Ti4Ir2Co (10-11) surface (R-3m), thickness t = 10.9 Å; PBEsol; DOS within ~0.2 eV of EF 1.002 states/eV per atom; highest spin magnetic moment among all atomic sites 0.000 μ_B
Y3PSb2 (Fmmm); HSE06; DOS within ~0.4 eV of EF 0.084 states/eV per atom; modulus of rigidity (Hill average) 45.17 GPa; isotropic Young's modulus in the Voigt–Reuss–Hill (VRH) scheme 111.5 GPa; polycrystalline Poisson's ratio ν (Hill average) 0.234; longitudinal sound velocity vl (polycrystalline) 4.870 km s⁻¹; polycrystalline shear wave velocity 2.871 km s⁻¹
Ge2AlTaO6, Cu replacing Ge in a sheet, substitution level 1/6; PBEsol; total magnetic moment per cell 0.950 μ_B; highest spin magnetic moment among all atomic sites 0.412 μ_B
In5NP4 (R3m), (11-20) surface, 8.1 Å film; HSE06; E_vac − E_VBM 5.71 eV
InGa4As5 (Cm), neutral vacancy on the As sublattice (site 3 of 5), 30-atom simulation cell; r2SCAN (remark: doubtful); total magnetic moment per cell 0.334 μ_B; highest spin magnetic moment among all atomic sites 0.044 μ_B
Pd7SnP2 (110) surface (Fmmm), thickness t = 4.0 Å; r2SCAN; calculated bandgap 0.00 eV
Pb4SSeTe2 (P4mm); PBEsol; lattice parameter a 4.426 Å; c lattice constant 12.41 Å; ρ 8.164 g cm⁻³; mean nearest-neighbour distance 3.000 Å; mean interatomic distance between lead and its 6 nearest neighbouring atoms 3.123 Å
ZrV2Te6, P replacing Te (next to 2 V and 1 Zr) in a sheet, substitution level 1/18; PBEsol; DOS within ~0.4 eV of EF 0.662 states/eV per atom; highest spin magnetic moment among all atomic sites 1.110 μ_B
Sr2Ir2Si (C2/c); vdW-DF-cx; DOS within ~0.2 eV of EF 0.356 states/eV per atom
Zr4PtGa (I422); PBEsol; DOS within ~0.4 eV of EF 1.065 states/eV per atom
ZrNbMn2 (110) surface (P4/mmm), thickness t = 4.3 Å; PBEsol; total magnetic moment per atom 0.72 μB per atom
Ir4CuGa3 (I4/mmm), (100) surface, 8.5 Å film; PET-OMat-S (machine-learned potential); specific surface energy 1.59 J/m2
Mg2SSe (100) surface (Pmmn), thickness t = 7.5 Å; TPSS; CBM depth below vacuum 3.35 eV
Rb2CuAgZn2S4 (C2/m); r2SCAN; V/N 24.1 Å3/atom
Sc5Pt4Zn (P4/mmm); r2SCAN; lattice parameter a 3.359 Å; c lattice constant 15.79 Å; ρ 9.981 g cm⁻³; mean nearest-neighbour distance 2.844 Å; minimum interatomic distance 2.835 Å
Sr2Ir4SnSb3 (P-4m2), neutral Sb-on-Ir antisite (site 3 of 3), 30-atom cell; r2SCAN; average displacement of first-nearest-neighbor atoms away from the defect site 0.235 Å; maximum host-atom displacement 0.660 Å